DFT results

MgCd2Se2Te in P3m1, (11-20) surface, 6.6 Å film by WC (remark: doubtful: it includes the strain energy of another functional's geometry) => surface energy γ 0.40 J m⁻²
BaCu2P2 in P4/nmm, No. 129, (100)-oriented surface, d_slab = 4.2 Å by GGA-PBEsol => surface energy γ 0.74 J m⁻²
SrRh2Zn in R-3m, (11-20) surface, 10.9 Å film by GAM (remark: doubtful: it includes the strain energy of another functional's geometry) => surface energy γ 0.87 J m⁻²
GeNaP in P63mc, No. 186, (11-20)-oriented surface, d_slab = 3.6 Å by HSE06 => surface energy γ 0.51 J m⁻²
rubidium monouranate in I4/mmm, No. 139, (100)-oriented surface, d_slab = 4.3 Å by PET-OMat-S (machine-learned potential) => surface energy γ 0.45 J m⁻²
Ni2Pd13 in P-1, No. 2, (100)-oriented surface, d_slab = 9.3 Å by r²SCAN => surface energy γ 1.77 J m⁻²
vanadium trioxide in C2/m, No. 12, (100)-oriented surface, d_slab = 9.9 Å by HSE06 (remark: doubtful: it includes the strain energy of another functional's geometry) => surface energy γ 1.15 J m⁻²
potassium monouranate in I4/mmm, No. 139, (001)-oriented surface, d_slab = 19.8 Å by HSEsol (remark: doubtful: it includes the strain energy of another functional's geometry) => surface energy γ 0.20 J m⁻²
TiNbMo in P3m1, (11-20) surface, 4.5 Å film by optB88-vdW (remark: doubtful: it includes the strain energy of another functional's geometry) => surface energy γ 2.42 J m⁻²
Ir5Rh4 in I4/mmm, No. 139, (001)-oriented surface, d_slab = 7.6 Å by HSEsol (remark: doubtful: it includes the strain energy of another functional's geometry) => surface energy γ 3.51 J m⁻²
ordered PbS0.2Te0.8 in C2/m, No. 12, (010)-oriented surface, d_slab = 4.5 Å by r²SCAN => surface energy γ 0.21 J m⁻²
In5PAs2Sb2 in I-4m2, (100) surface, 6.6 Å film by PET-OMat-S (machine-learned potential) => surface energy γ 0.43 J m⁻²
Cu3Zn in Pm-3m, (111) surface, 8.4 Å film by HSE06 (remark: doubtful: it includes the strain energy of another functional's geometry) => surface energy γ 1.20 J m⁻²
ordered In0.2Al0.8P0.4As0.6 in Cm, No. 8, (010)-oriented surface, d_slab = 6.0 Å by HSE06 => surface energy γ 0.86 J m⁻²
Ga2In2Mg7 in C2/m, No. 12, (100)-oriented surface, d_slab = 10.3 Å by rMS-RPBEl (remark: doubtful: it includes the strain energy of another functional's geometry) => surface energy γ 0.72 J m⁻²
GaMg in Cmcm, No. 63, (001)-oriented surface, d_slab = 10.3 Å by GGA-PBEsol => surface energy γ 0.96 J m⁻²
Ni4Sc5Zn in P4/mmm, No. 123, (110)-oriented surface, d_slab = 8.9 Å by r²SCAN => surface energy γ 1.40 J m⁻²
AuPt2Zn3 in P4/mmm, No. 123, (110)-oriented surface, d_slab = 4.0 Å by r²SCAN => surface energy γ 1.48 J m⁻²
B2CY in Pbam, No. 55, (010)-oriented surface, d_slab = 13.6 Å by HSE06 (remark: doubtful: it includes the strain energy of another functional's geometry) => surface energy γ 2.89 J m⁻²
AsSn3Te2 in I4/mmm, No. 139, (110)-oriented surface, d_slab = 12.1 Å by MACE-MPA-0 (machine-learned potential) => surface energy γ 0.15 J m⁻²
Mg2PdAu6 in C2/m, (010) surface, 7.9 Å film by EAM (force field) => surface energy γ 0.93 J m⁻²
NiSn in P6/mmm, No. 191, (10-11)-oriented surface, d_slab = 11.4 Å by SevenNet-0 (machine-learned potential) => surface energy γ 1.00 J m⁻²
Ir2Si in Pnma, No. 62, (010)-oriented surface, d_slab = 6.0 Å by HSE06 (remark: doubtful: it includes the strain energy of another functional's geometry) => surface energy γ 2.57 J m⁻²
IrPtRh2 in R-3m, No. 166, (11-20)-oriented surface, d_slab = 12.2 Å by LDA (remark: doubtful: it includes the strain energy of another functional's geometry) => surface energy γ 3.26 J m⁻²